Computed values

## isolated neutral Kr–Hf atom pair, lowest-energy electronic solution found, vs. two non-interacting atoms
scalar-relativistic ωB97M-V results
remark: not checked against measurements; lacks spin-orbit coupling, which matters here
interaction energy (1.1 Å apart): 143.6 eV
interaction energy (1.2 Å apart): 96.35 eV
interaction energy (1.3 Å apart): 65.07 eV
interaction energy (1.4 Å apart): 44.56 eV
interaction energy (1.5 Å apart): 30.81 eV
interaction energy (1.6 Å apart): 21.44 eV

## Hg + Hg system (two neutral atoms in free space), lowest-energy electronic solution found, vs. two non-interacting atoms
scalar-relativistic Hartree-Fock results
remark: not checked against measurements
interaction energy (0.45 Å apart): 8317.8 eV
interaction energy (0.5 Å apart): 5788.0 eV
interaction energy (0.6 Å apart): 3049.9 eV
interaction energy (0.7 Å apart): 1729.8 eV
interaction energy (0.8 Å apart): 1024.5 eV
interaction energy (0.9 Å apart): 629.3 eV

## an isolated pair of neutral K and Mn atoms, lowest electronic state found, relative to the separate atoms
scalar-relativistic ωB97M-V results
remark: not checked against measurements
interaction energy (1.8 Å apart): 4.511 eV
interaction energy (2 Å apart): 2.790 eV
interaction energy (2.2 Å apart): 1.833 eV
interaction energy (2.4 Å apart): 1.255 eV
interaction energy (2.6 Å apart): 0.908 eV
interaction energy (2.8 Å apart): 0.545 eV

## isolated neutral Pd–La atom pair, lowest-energy electronic solution found, vs. two non-interacting atoms
scalar-relativistic r²SCAN results
remark: not checked against measurements
interaction energy (0.35 Å apart): 9404.8 eV
interaction energy (0.4 Å apart): 6538.1 eV
interaction energy (0.45 Å apart): 4710.2 eV
interaction energy (0.5 Å apart): 3467.0 eV
interaction energy (0.6 Å apart): 1929.7 eV
interaction energy (0.7 Å apart): 1116.0 eV

## an isolated pair of neutral Zr and Cs atoms, lowest electronic state found, relative to the separate atoms
scalar-relativistic MP2 results
remark: not checked against measurements
interaction energy (0.8 Å apart): 642.6 eV
interaction energy (0.9 Å apart): 415.0 eV
interaction energy (1 Å apart): 279.1 eV
interaction energy (1.1 Å apart): 191.3 eV
interaction energy (1.2 Å apart): 132.0 eV
interaction energy (1.3 Å apart): 92.22 eV

## isolated neutral C–Re atom pair, lowest-energy electronic solution found, vs. two non-interacting atoms
scalar-relativistic ωB97M-V results
remark: not checked against measurements
interaction energy (0.5 Å apart): 683.6 eV
interaction energy (0.6 Å apart): 379.0 eV
interaction energy (0.7 Å apart): 215.7 eV

## isolated neutral Ge–Ru atom pair, lowest-energy electronic solution found, vs. two non-interacting atoms
scalar-relativistic PBE0 results
remark: not checked against measurements
interaction energy (0.3 Å apart): 8831.1 eV
interaction energy (0.35 Å apart): 5909.8 eV
interaction energy (0.4 Å apart): 4101.9 eV
interaction energy (0.45 Å apart): 2963.6 eV
interaction energy (0.5 Å apart): 2145.7 eV
interaction energy (0.6 Å apart): 1124.0 eV

## isolated neutral Y–Os atom pair, lowest-energy electronic solution found, vs. two non-interacting atoms
scalar-relativistic CCSD(T) results
remark: not checked against measurements
interaction energy (0.7 Å apart): 1037.7 eV
interaction energy (0.8 Å apart): 619.5 eV
interaction energy (0.9 Å apart): 373.0 eV
interaction energy (1 Å apart): 225.6 eV

## isolated neutral Ar–Cs atom pair, lowest-energy electronic solution found, vs. two non-interacting atoms
scalar-relativistic Hartree-Fock results
remark: not checked against measurements
interaction energy (2 Å apart): 9.320 eV
interaction energy (2.2 Å apart): 5.152 eV
interaction energy (2.4 Å apart): 2.818 eV
interaction energy (2.6 Å apart): 1.537 eV
interaction energy (2.8 Å apart): 0.847 eV
interaction energy (3 Å apart): 0.481 eV

## an isolated pair of neutral Nb and Sb atoms, lowest electronic state found, relative to the separate atoms
scalar-relativistic MP2 results
remark: not checked against measurements
interaction energy (1.6 Å apart): 20.67 eV
interaction energy (1.8 Å apart): 7.377 eV
interaction energy (2 Å apart): 0.825 eV
interaction energy (2.2 Å apart): -1.963 eV
interaction energy (2.4 Å apart): -2.746 eV

## isolated neutral N–In atom pair, lowest-energy electronic solution found, vs. two non-interacting atoms
scalar-relativistic ωB97M-V results
remark: not checked against measurements
interaction energy (1.6 Å apart): 1.465 eV
interaction energy (1.8 Å apart): -0.936 eV
interaction energy (2 Å apart): -1.615 eV

## isolated neutral H–Mo atom pair, lowest-energy electronic solution found, vs. two non-interacting atoms
scalar-relativistic r²SCAN results
remark: not checked against measurements
interaction energy (0.25 Å apart): 557.5 eV
interaction energy (0.3 Å apart): 386.7 eV
interaction energy (0.35 Å apart): 278.3 eV
interaction energy (0.4 Å apart): 203.7 eV
interaction energy (0.45 Å apart): 150.4 eV
interaction energy (0.5 Å apart): 111.9 eV

## isolated neutral P–Sn atom pair, lowest-energy electronic solution found, vs. two non-interacting atoms
scalar-relativistic r²SCAN results
remark: not checked against measurements
interaction energy (0.25 Å apart): 8002.6 eV
interaction energy (0.3 Å apart): 5338.2 eV
interaction energy (0.35 Å apart): 3695.7 eV
interaction energy (0.4 Å apart): 2596.5 eV
interaction energy (0.45 Å apart): 1874.2 eV
interaction energy (0.5 Å apart): 1388.3 eV

## isolated neutral Cr–Fe atom pair, lowest-energy electronic solution found, vs. two non-interacting atoms
scalar-relativistic CCSD(T) results
remark: not checked against measurements
interaction energy (0.6 Å apart): 537.1 eV
interaction energy (0.7 Å apart): 285.6 eV
interaction energy (0.8 Å apart): 160.9 eV
interaction energy (0.9 Å apart): 92.87 eV
interaction energy (1 Å apart): 53.14 eV
interaction energy (1.8 Å apart): 0.612 eV

## isolated neutral Mg–Bi atom pair, lowest-energy electronic solution found, vs. two non-interacting atoms
scalar-relativistic PBE0 results
remark: not checked against measurements
interaction energy (0.25 Å apart): 9414.4 eV
interaction energy (0.3 Å apart): 6062.5 eV
interaction energy (0.35 Å apart): 4103.7 eV
interaction energy (0.4 Å apart): 2878.2 eV
interaction energy (0.45 Å apart): 2063.4 eV
interaction energy (0.5 Å apart): 1506.1 eV

## an isolated pair of neutral Sr and Pd atoms, lowest electronic state found, relative to the separate atoms
scalar-relativistic Hartree-Fock results
remark: not checked against measurements
interaction energy (2.2 Å apart): 0.383 eV

## isolated neutral Sc–Ir atom pair, lowest-energy electronic solution found, vs. two non-interacting atoms
scalar-relativistic MP2 results
remark: not checked against measurements; lacks spin-orbit coupling, which matters here; far from CCSD(T), as second order isn't enough
interaction energy (1.4 Å apart): 10.60 eV
interaction energy (1.5 Å apart): 2.473 eV
interaction energy (1.6 Å apart): -2.387 eV
interaction energy (1.8 Å apart): -6.493 eV

## an isolated pair of neutral Te and Hf atoms, lowest electronic state found, relative to the separate atoms
scalar-relativistic r²SCAN results
remark: not checked against measurements; lacks spin-orbit coupling, which matters here
interaction energy (1.1 Å apart): 189.0 eV
interaction energy (1.2 Å apart): 125.1 eV
interaction energy (1.3 Å apart): 82.85 eV
interaction energy (1.4 Å apart): 55.24 eV
interaction energy (1.5 Å apart): 37.00 eV
interaction energy (1.6 Å apart): 24.02 eV

## isolated neutral Ca–La atom pair, lowest-energy electronic solution found, vs. two non-interacting atoms
scalar-relativistic LDA results
remark: not checked against measurements
interaction energy (0.25 Å apart): 11330.5 eV
interaction energy (0.3 Å apart): 7270.8 eV
interaction energy (0.35 Å apart): 4904.1 eV
interaction energy (0.4 Å apart): 3451.3 eV
interaction energy (0.45 Å apart): 2514.5 eV
interaction energy (0.5 Å apart): 1859.1 eV

## isolated neutral Mo–Ir atom pair, lowest-energy electronic solution found, vs. two non-interacting atoms
scalar-relativistic MP2 results
remark: not checked against measurements; lacks spin-orbit coupling, which matters here; far from CCSD(T), as second order isn't enough
interaction energy (1.5 Å apart): 11.44 eV
interaction energy (1.6 Å apart): 3.201 eV
interaction energy (1.8 Å apart): -3.819 eV
interaction energy (2 Å apart): -5.109 eV

## an isolated pair of neutral C and Ni atoms, lowest electronic state found, relative to the separate atoms
scalar-relativistic Hartree-Fock results
remark: not checked against measurements
interaction energy (1.4 Å apart): 3.299 eV

## an isolated pair of neutral Rb and In atoms, lowest electronic state found, relative to the separate atoms
scalar-relativistic CCSD(T) results
remark: not checked against measurements
interaction energy (0.4 Å apart): 5169.7 eV
interaction energy (0.45 Å apart): 3643.8 eV
interaction energy (0.5 Å apart): 2650.0 eV
interaction energy (0.6 Å apart): 1518.8 eV
interaction energy (0.7 Å apart): 920.1 eV
interaction energy (0.8 Å apart): 560.4 eV

## isolated neutral La–Au atom pair, lowest-energy electronic solution found, vs. two non-interacting atoms
scalar-relativistic PBE0 results
remark: not checked against measurements
interaction energy (0.4 Å apart): 9273.9 eV
interaction energy (0.45 Å apart): 6488.2 eV
interaction energy (0.5 Å apart): 4692.3 eV
interaction energy (0.6 Å apart): 2593.3 eV
interaction energy (0.7 Å apart): 1489.4 eV
interaction energy (0.8 Å apart): 898.4 eV

## isolated neutral Hf–Os atom pair, lowest-energy electronic solution found, vs. two non-interacting atoms
scalar-relativistic ωB97M-V results
remark: not checked against measurements; lacks spin-orbit coupling, which matters here
interaction energy (1.1 Å apart): 157.0 eV
interaction energy (1.2 Å apart): 93.04 eV
interaction energy (1.3 Å apart): 54.09 eV
interaction energy (1.4 Å apart): 30.18 eV
interaction energy (1.5 Å apart): 15.58 eV
interaction energy (1.6 Å apart): 6.817 eV

## isolated neutral Kr–Lu atom pair, lowest-energy electronic solution found, vs. two non-interacting atoms
scalar-relativistic Hartree-Fock results
remark: not checked against measurements
interaction energy (0.35 Å apart): 8750.9 eV
interaction energy (0.4 Å apart): 5957.8 eV
interaction energy (0.45 Å apart): 4197.8 eV
interaction energy (0.5 Å apart): 3026.2 eV
interaction energy (0.6 Å apart): 1593.0 eV
interaction energy (0.7 Å apart): 889.2 eV

## isolated neutral Cs–Hg atom pair, lowest-energy electronic solution found, vs. two non-interacting atoms
scalar-relativistic MP2 results
remark: not checked against measurements
interaction energy (0.45 Å apart): 6477.9 eV
interaction energy (0.5 Å apart): 4706.8 eV
interaction energy (0.6 Å apart): 2641.9 eV
interaction energy (0.7 Å apart): 1536.3 eV
interaction energy (0.8 Å apart): 940.1 eV
interaction energy (0.9 Å apart): 592.1 eV

## Tc + Tc system (two neutral atoms in free space), lowest-energy electronic solution found, vs. two non-interacting atoms
scalar-relativistic r²SCAN results
remark: not checked against measurements; r2SCAN's free Tc atom has a configuration that isn't the lowest in CCSD(T)
interaction energy (1 Å apart): 178.1 eV
interaction energy (1.1 Å apart): 104.8 eV
interaction energy (1.2 Å apart): 60.70 eV
interaction energy (1.3 Å apart): 33.82 eV
interaction energy (1.4 Å apart): 17.42 eV
interaction energy (1.5 Å apart): 7.580 eV

## isolated neutral Al–Cd atom pair, lowest-energy electronic solution found, vs. two non-interacting atoms
scalar-relativistic MP2 results
remark: not checked against measurements
interaction energy (1.8 Å apart): 4.313 eV
interaction energy (2 Å apart): 1.784 eV
interaction energy (2.2 Å apart): 0.552 eV
interaction energy (2.4 Å apart): -0.008 eV
interaction energy (2.6 Å apart): -0.220 eV

## isolated neutral Rb–W atom pair, lowest-energy electronic solution found, vs. two non-interacting atoms
scalar-relativistic LDA results
remark: not checked against measurements; lacks spin-orbit coupling, which matters here
interaction energy (1.8 Å apart): 6.994 eV
interaction energy (2 Å apart): 2.675 eV
interaction energy (2.2 Å apart): 0.585 eV
interaction energy (2.4 Å apart): -0.481 eV
interaction energy (2.6 Å apart): -1.093 eV
interaction energy (2.8 Å apart): -1.434 eV

## an isolated pair of neutral He and Ta atoms, lowest electronic state found, relative to the separate atoms
scalar-relativistic Hartree-Fock results
remark: not checked against measurements
interaction energy (0.1 Å apart): 9051.2 eV
interaction energy (0.125 Å apart): 6194.7 eV
interaction energy (0.15 Å apart): 4436.0 eV
interaction energy (0.2 Å apart): 2462.1 eV
interaction energy (0.25 Å apart): 1488.9 eV
interaction energy (0.3 Å apart): 968.4 eV

## isolated neutral Se–W atom pair, lowest-energy electronic solution found, vs. two non-interacting atoms
scalar-relativistic PBE0 results
remark: not checked against measurements
interaction energy (0.8 Å apart): 506.6 eV
interaction energy (0.9 Å apart): 311.2 eV

## an isolated pair of neutral N and Se atoms, lowest electronic state found, relative to the separate atoms
scalar-relativistic PBE0 results
remark: not checked against measurements
interaction energy (0.9 Å apart): 62.15 eV
interaction energy (1 Å apart): 34.29 eV
interaction energy (1.1 Å apart): 17.28 eV
interaction energy (1.2 Å apart): 7.197 eV
interaction energy (1.3 Å apart): 1.436 eV
interaction energy (1.4 Å apart): -1.669 eV